DFT results

crystal  space group  case  functional  E_form [eV per atom]
Sc6Sn2O  Fm-3m  -  r2SCAN  -1.12
austinite calcium zinc arsenate hydroxide  -  -  r2SCAN  -1.97
Bi3InSe6  P21/m  -  r2SCAN+rVV10  -0.48
Ag2HgSiTe2Se2  P1  ISPIN = 1  HSEsol  -0.26